Computed values

ZrTaN (space group P4/nmm) by PBEsol -> net magnetic moment μ 0.00 Bohr magnetons per atom